Within DFT-PBEsol, NbVC2 [R-3m] is found to have a formation energy of -0.53 eV/atom.
Ag7Ni [Cmmm] was studied in PET-OMat-S (machine-learned potential), where its bulk modulus equals 99 GPa.
Al2YLaO6 [R32] was studied in PW91, where its hole mass (harmonic mean over directions) equals 0.999 m_e.
Within PBEsol+D3(BJ), Zn2MgS3 [P3m1] is found to have a hole mass (harmonic mean over directions) of 0.422 m_e.
MnFePtNi5 [Amm2] was studied in DFT-PBE, where its net magnetic moment equals 1.24 μB/atom.
Within revPBE, a 2D form of GeSc2SeTe3 (remark: doubtful) is found to have a work function of 5.58 eV.
Within vdW-DF-cx, Bi2Tl [P6/mmm] is found to have a lowest optical phonon at the zone centre (negative if imaginary) of 23.83 cm⁻¹.
Within GW (G0W0 from PBE), ordered Hf0.5Zr0.5S1.5Se0.5 [P3m1] (uniaxial strain ∥ [0001]: +1%) is found to have a calculated band gap of 1.08 eV.